{"formula": "CaNi4O8", "sg": "R-3m", "case": "Fe substituting for Ni (site 1 of 2), 1 in 8", "xc": "r²SCAN", "length of lattice vector a [angstrom]": 5.681, "c lattice constant [angstrom]": 16.67, "average nearest-neighbor distance at the 6-coordinate dopant site [angstrom]": 1.996, "volume change per atom [%]": 0.692}